MoPb12RbS14 (space group R-3); r2SCAN+rVV10; E_form -0.7 eV atom⁻¹
W2TaKTe3 (space group P21/m); r2SCAN+rVV10; E_form -0.4 eV atom⁻¹
AlBeMg14 (space group P4/mmm); r²SCAN; E_form 0.1 eV atom⁻¹
GaBeCdCuTe4 (space group I-4); r²SCAN; E_form -0.4 eV atom⁻¹
GeSe (space group R-3m); r2SCAN+D4; E_form -0.2 eV atom⁻¹ [experimental value: GeSe (Pnma): formation enthalpy -50.3 kJ/mol (298.15 K, fluorine combustion calorimetry)]
Sr2Al7Ge (space group P4/mmm); r²SCAN; E_form -0.3 eV atom⁻¹
TaCsO3 (space group C2/m); r2SCAN+rVV10; E_form -2.9 eV atom⁻¹
Cs2GeSe3 (space group P21/c); r2SCAN+rVV10; E_form -1.0 eV atom⁻¹
Bi3Mo4O16 (space group Cc); r²SCAN; E_form -1.9 eV atom⁻¹
W8Sb16O47S (space group P1); r2SCANh; E_form -1.8 eV atom⁻¹
Nb12LiC9O6 (space group C2/m); r²SCAN; E_form -1.3 eV atom⁻¹
MoIr2 (space group Cmcm); r²SCAN; E_form -0.3 eV atom⁻¹